Crystal & Space group & System & Functional & Remark & Result \\
\hline
AlSb (F-43m) at a substitutional Sn doping level of 2.7×10²⁰ cm⁻³ (Al-site dopant fraction x = 1.56%) & - & periodic array of neutral dopants, at the undoped r2SCAN+rVV10 lattice, no spin-orbit coupling & TASK on r²SCAN geometries & not checked against measurements & folding-corrected conduction band slope dE/dk relative to the undoped band's, at the energy one electron per dopant would fill up to 0.98; unfolded conduction band (CB) weight at the Fermi level for an electron density equal to the dopant density 90 %; relative Sn weight in conduction-band states at the one-electron-per-dopant filling level 2.5 %; replaced-atom character of the undoped conduction band at the energy corresponding to a filling of one electron per dopant 0.6 % \\
alpha-alumina & R-3c & Au_Al, net spin 1 μB at charge -1 and 0 μB at charge -2 & HSE & such energies were too low in their lab check & vertical optical emission energy, conduction band to defect, charge -1 before capture 2.21 eV; vertical photoionisation energy for electron release from charge state -2 5.50 eV; vertical emission energy for radiative capture of a hole by the defect in charge state -2 2.61 eV; vertical photoionisation energy for hole release from charge state -1 5.90 eV \\
loss of CF3 from Sb(CF3)2 to give Sb(CF3) in the gas phase & - & - & CCSD(T)//ωB97X-D3(BJ) & not checked against measurements & BDE at 0 K 2.12 eV \\
amorphous Ga-Zn oxide (Ga:Zn = 5:1) & - & O atom (bonded to 2 Ga and 1 Zn; 2.97 Å from the defect) at interstitial H (charge -1; as a hydroxyl; nearest metals Ga at 2.4 Å, Ga at 2.5 Å, Ga at 2.6 Å, Ga at 2.6 Å and Ga at 2.9 Å) & LAK on r²SCAN geometries & such values missed their lab check; a learned potential made the glass; metals trap two of the electrons; includes a lasting rearrangement of the glass & ¹⁷O NMR quadrupolar coupling parameter C_Q 5.16 MHz \\
gaseous Se2 & - & name: diselenium & binary-encounter-Bethe (BEB) theory on G0W0 levels//ωB97X-D3(BJ) & not checked against measurements & electron ionization (EI) cross-section peak energy 54 eV \\
reaction Ru(Me-amd)2(CO)2* → Ru(CH3NC(CH3)NCH2)(Me-amd)(CO)2* + H* on Ru(0001) precovered with 4.4 C2H5 per nm² & - & 1.59 nm² cell, Me-amd: N,N'-dimethylacetamidinate & r²SCAN+rVV10//rev-vdW-DF2 & the same calculation in rev-vdW-DF2 missed its lab check on clean surfaces' barriers; the layer rearranges into a higher form than its reference, and a lower one may exist; the search may have missed a lower arrangement of the layer; it binds differently on the clean surface & difference in gas-referenced transition-state energy between the covered and clean surfaces (covered − clean) 3.06 eV \\
bimolecular metathesis of gaseous SiH2(CH3)(N(CH3)2) and Al(CH3)3 to gaseous SiH(CH3)2(N(CH3)2) and AlH(CH3)2 & - & - & CCSD(T)//ωB97X-D3(BJ) & not checked against measurements & ΔH of reaction at 298 K -3.1 kJ mol⁻¹ \\
the reactant complex of the gas-phase protolysis Ti(CH3O)2F2 + CH3OH → Ti(CH3O)3F + HF & - & singlet & ωB97M-V//ωB97X-D3(BJ) & not checked against measurements & H − H(separated reactants) at 298 K -46.9 kJ mol⁻¹ \\
Si–N bond-breaking step in the wet etching of SiCN (modeled by the Si(CH2SiH3)(OH)2-NHSiH3 cluster) by aqueous HF with HCl & - & 3 further explicit waters, etchant at 1 mol/L, its parts already together, associative path & ωB97M-V/C-PCM//B3LYP-D4 & this method missed its lab check & Gibbs energy change ΔG for forming the prereaction complex from the separated reactants at 25 °C -6.1 kJ mol⁻¹; free energy of the Si–F bond-forming transition state TS1 relative to the isolated reactants at 25 °C 16.8 kJ mol⁻¹; G(adduct intermediate) − G(separated reactants) at 25 °C -16.1 kJ mol⁻¹; free energy of the second transition state (Si–N bond breaking) relative to the isolated reactants at 25 °C -14.6 kJ mol⁻¹; Gibbs free energy change from the separated reactants to the product complex at 25 °C -85.3 kJ mol⁻¹ \\
4H-silicon carbide & - & (Mg_Si–Ti_Si) defect complex, on the quasi-cubic site of Si and the quasi-cubic site of Si, net spin 2 μB at charge 0 and 1 μB at charge -1 & HISS & the spin is unsure; such values missed their lab check & spectral width of the emission at T = 0 K (e⁻ capture, initial q = 0) 0.44 eV \\
GaN (gallium nitride) & - & Ag_Ga, charge +1, spin 3/2, about C3v symmetry, nucleus: Ga with 4 N at 1.93 to 1.95 Å, 3.24 Å from the atom with the most spin, mean of 6 alike & PBEsol on HSE06 geometries & - & e²qQ/h for ⁶⁹Ga 7.58 MHz; net unpaired spin inside the atomic Voronoi polyhedron 0.004 electrons \\
ScAl & Pm-3m & Ca migration by the vacancy mechanism, starting from Ca on Al's site and a vacancy of Al, whose lowest pair has Ca moved to Sc's site & r²SCAN & not checked against measurements; the host rearranges differently round the pair and the lone vacancy & impurity–vacancy binding energy (positive if attractive) 0.37 eV \\